Formula  Symmetry  Theory  Remark  Mixing enthalpy with respect to Cmcm BaPb and Cmcm SrPb [meV per atom]
monoclinic ordered Ba0.75Sr0.25Pb  Cm, no. 8  DFT-r2SCAN  doubtful: it includes the strain energy of another functional's geometry  6.595